DFT results

K6MgCl8 [Cmce] by r²SCAN → net spin moment 0.00 μB/atom